Calculated properties

Calculations on inward migration of nitrogen at the Ni/Si-terminated (010) surface of NiSi (axes b < a < c, the most weakly bound atom of an adsorbed layer of 5.2 N atoms/nm² (3 per cell), with the others left on the surface, from its most stable site on the surface to that up to 2.15 Å deep) with rev-vdW-DF2 + harmonic transition-state theory (remark: not checked against measurements) yield a log₁₀ rate constant (s⁻¹) at 200 °C of -12.7, a log₁₀ rate constant (s⁻¹) at 300 °C of -8.2 and a log₁₀ rate constant (s⁻¹) at 400 °C of -5.1.